{"compound": "MoN4Ti3", "space_group": "R-3m", "method": "MACE-MPA-0 (machine-learned potential)", "modulus of rigidity (Hill average) [GPa]": 125.4, "modulus of elasticity (Hill average) [GPa]": 323.5, "C11 [GPa]": 430.5, "C12 [GPa]": 163.7, "C13 [GPa]": 196.8, "C33 [GPa]": 336.6}
{"compound": "ordered Hf0.5Zr0.5C", "space_group": "P6_3/mmc", "method": "MACE-MPA-0 (machine-learned potential)", "cell volume per atom [Å³/atom]": 12.8}
{"compound": "NbO4Sc", "space_group": "Cmmm", "method": "SevenNet-l3i5 (machine-learned potential)", "modulus of rigidity (Hill average) [GPa]": 81.14, "modulus of elasticity (Hill average) [GPa]": 212.5, "Hill-averaged Poisson ratio": 0.309, "longitudinal sound speed in the polycrystalline material [km/s]": 8.047, "aggregate shear-wave velocity VS [km/s]": 4.229, "elastic Debye temperature θD [K]": 609.7}
{"compound": "BiCu3Te4", "space_group": "P-43m", "method": "r2SCAN", "heat of formation [eV atom⁻¹]": -0.09}